Calculated properties

When the point defect V_Si^{0} (site 4 of 8) in GeSi15 [Amm2, No. 38] (32-atom supercell, Ge-rich conditions) is calculated with AM05 (remark: doubtful: it includes the strain energy of another functional's geometry), the E_form is 3.45 eV.
We ran SevenNet-0+D3(BJ) (machine-learned potential) on a neutral Li interstitial in rutile SnO2 [P42/mnm] (24-atom cell, Sn-rich) and found that its E_form is -1.13 eV.
When a neutral Se-on-Sb antisite in NaSbSeTe [R3m] (28-atom cell, from the pure elements) is calculated with PBEsol, the E_form is 1.70 eV.
When the point defect V_S^{0} (site 4 of 4) in KInP2S7 [C2, No. 5] (33-atom cell, chemical potentials of the pure elements) is calculated with r²SCAN (remark: doubtful: it includes the strain energy of another functional's geometry), the E_form is 0.93 eV.